Calculated properties

crystal; space group; system; theory; result
SrCu2Ge2; I4/mmm; (112) surface; r2SCAN+rVV10; work function φ 4.03 eV
Sc-Cu-Al compound ScCuAl4; I4/mmm, #139; (114) facet; DFT (r2SCAN); work function φ 4.19 eV
CsKHfMoN4; P213, #198; (110) facet; DFT (r2SCAN); E_vac − E_VBM 3.19 eV
lead mercury gold oxide PbHg3Au8O16; P-4, #81; -; r2SCAN+rVV10; "theoretical density 11.82 g/cm³; cohesive energy Ec 3.32 eV per atom"